## ytterbium tetraboride (P4/mbm, no. 127)
DFT (r2SCAN) results
ytterbium 5d occupation number per atom: 1.6
centre of gravity of the occupied Yb 5d states with respect to the Fermi energy: -4.96 eV
ytterbium 4f occupation number per atom: 13.6
centre of gravity of the occupied Yb 4f states with respect to the Fermi energy: -0.60 eV
boron 2p occupation number per atom: 2.4
centre of gravity of the occupied B 2p states with respect to the Fermi energy: -4.83 eV

## Ti5RhIr4 (P4/mmm)
DFT (r2SCAN) results
titanium 3d occupation number per atom: 2.8
centre of gravity of the occupied Ti 3d states with respect to the Fermi energy: -2.82 eV
rhodium 4d occupation number per atom: 8.3
centre of gravity of the occupied Rh 4d states with respect to the Fermi energy: -3.37 eV
iridium 5d occupation number per atom: 8.0
centre of gravity of the occupied Ir 5d states with respect to the Fermi energy: -3.69 eV

## Nb₃Fe₇CoAl (P3m1, no. 156)
DFT (r2SCAN) results
niobium 4d occupation number per atom: 4.4
centre of gravity of the occupied Nb 4d states with respect to the Fermi energy: -2.48 eV
iron 3d occupation number per atom: 6.7
centre of gravity of the occupied Fe 3d states with respect to the Fermi energy: -2.70 eV
cobalt 3d occupation number per atom: 7.8
centre of gravity of the occupied Co 3d states with respect to the Fermi energy: -2.81 eV

## Sc₃Pd₄Al₂ (P3̄m1, no. 164)
DFT (r2SCAN) results
scandium 3d occupation number per atom: 1.8
centre of gravity of the occupied Sc 3d states with respect to the Fermi energy: -2.35 eV
palladium 4d occupation number per atom: 9.3
centre of gravity of the occupied Pd 4d states with respect to the Fermi energy: -3.73 eV
aluminum 3p occupation number per atom: 2.5
centre of gravity of the occupied Al 3p states with respect to the Fermi energy: -2.88 eV

## MgIrPtIn (F4̄3m, no. 216)
DFT (r2SCAN) results
iridium 5d occupation number per atom: 8.4
centre of gravity of the occupied Ir 5d states with respect to the Fermi energy: -2.61 eV
platinum 5d occupation number per atom: 9.2
centre of gravity of the occupied Pt 5d states with respect to the Fermi energy: -3.75 eV
indium 5s occupation number per atom: 1.2
centre of gravity of the occupied In 5s states with respect to the Fermi energy: -7.22 eV

## NaUI4Br2 (C2)
r2SCAN+U results
uranium 6d occupation number per atom: 2.6
uranium 5f occupation number per atom: 2.8
barycentre of the filled part of the U 5f band referenced to the valence band edge E_v: -1.01 eV
iodine 5p occupation number per atom: 5.2
barycentre of the filled part of the I 5p band referenced to the valence band edge E_v: -1.11 eV
bromine 4p occupation number per atom: 5.3

## Hf2AlN (R-3m)
DFT (r2SCAN) results
hafnium 5d occupation number per atom: 2.8
centre of gravity of the occupied Hf 5d states with respect to the Fermi energy: -3.23 eV
aluminum 3p occupation number per atom: 2.2
centre of gravity of the occupied Al 3p states with respect to the Fermi energy: -3.13 eV
nitrogen 2p occupation number per atom: 4.0
centre of gravity of the occupied N 2p states with respect to the Fermi energy: -5.96 eV

## Zn₃WN₄ (Pmn2₁, no. 31)
DFT (r2SCAN) results
zinc 3d occupation number per atom: 10
barycentre of the filled part of the Zn 3d band referenced to the valence band edge E_v: -5.45 eV
tungsten 5d occupation number per atom: 3.6
barycentre of the filled part of the W 5d band referenced to the valence band edge E_v: -3.87 eV
nitrogen 2p occupation number per atom: 4.5
barycentre of the filled part of the N 2p band referenced to the valence band edge E_v: -2.91 eV

## ErTl₃ (Pm3̄m, no. 221)
DFT (r2SCAN) results
erbium 5d occupation number per atom: 2.1
centre of gravity of the occupied Er 5d states with respect to the Fermi energy: -2.24 eV
thallium 6s occupation number per atom: 1.3
centre of gravity of the occupied Tl 6s states with respect to the Fermi energy: -6.31 eV
thallium 6p occupation number per atom: 1.8
centre of gravity of the occupied Tl 6p states with respect to the Fermi energy: -3.00 eV

## NaBiMnSe₃ (P2₁/m, no. 11)
r2SCAN+rVV10 results
bismuth 6s occupation number per atom: 2.0
barycentre of the filled part of the Bi 6s band referenced to the valence band edge E_v: -10.23 eV
bismuth 6p occupation number per atom: 2.3
manganese 3d occupation number per atom: 5.4
barycentre of the filled part of the Mn 3d band referenced to the valence band edge E_v: -2.61 eV
selenium 4p occupation number per atom: 4.8

## Y₂Pd₄GeSi₃ (P4̄m2, no. 115)
DFT (r2SCAN) results
yttrium 4d occupation number per atom: 2.1
centre of gravity of the occupied Y 4d states with respect to the Fermi energy: -2.58 eV
palladium 4d occupation number per atom: 9.2
centre of gravity of the occupied Pd 4d states with respect to the Fermi energy: -4.18 eV
germanium 4s occupation number per atom: 1.4
centre of gravity of the occupied Ge 4s states with respect to the Fermi energy: -9.38 eV

## C₁₈H₃₄N₄O₁₀U (P1̄, no. 2)
r2SCAN+rVV10 results
nitrogen 2p occupation number per atom: 2.6
barycentre of the filled part of the N 2p band referenced to the valence band edge E_v: -6.05 eV
hydrogen 1s occupation number per atom: 0.7
barycentre of the filled part of the H 1s band referenced to the valence band edge E_v: -4.40 eV
uranium 6d occupation number per atom: 1.7
barycentre of the filled part of the U 6d band referenced to the valence band edge E_v: -4.06 eV